chalcopyrite CdSiSb2
functional: DFT-r2SCAN
mean atomic volume: 30.3 A^3/atom

rhombohedral Sc6TaO12 (11-20) surface in R-3, t_film = 9.2 Å
functional: DFT-PBEsol
conduction band minimum below the vacuum level: 2.00 eV

Cs2CaSe2 in C2/c
functional: HSE12s
calculated maximum bandgap in the neighbourhood of the Fermi energy: 3.213 eV
calculated energy of the lowest unoccupied state relative to the highest occupied state: 3.213 eV

tetragonal AgCuHgGeS4 in I-4, As_S, substituted fraction x = 1/16
functional: DFT-r2SCAN
cell parameter a: 5.640 angstrom
unit cell dimension c: 10.85 angstrom
average distance from the dopant site to its 4 nearest neighbors: 2.459 angstrom
change in average atomic volume: 0.706 %